γ-bismuth triborate (P2_1/c, No. 14), evaluated at temperature T = 600 K
functional: r2SCAN
phonon frequency below which 50% of the heat is carried: 131 cm-1
phonon frequency below which 90% of the heat is carried: 703 cm-1

Ba2Mn2O5 (Pbam), at 600 K
functional: r2SCAN+U
phonon frequency below which 50% of the heat is carried: 63 cm-1
phonon frequency below which 90% of the heat is carried: 242 cm-1

Ca4As2Te (Fd-3m), at 600 K
functional: r2SCAN+rVV10
phonon frequency below which 50% of the heat is carried: 38 cm-1
phonon frequency below which 90% of the heat is carried: 107 cm-1

NiHf2S4 (Cm, No. 8), evaluated at temperature T = 300 K
functional: r2SCAN
phonon frequency below which 50% of the heat is carried: 43 cm-1
phonon frequency below which 90% of the heat is carried: 97 cm-1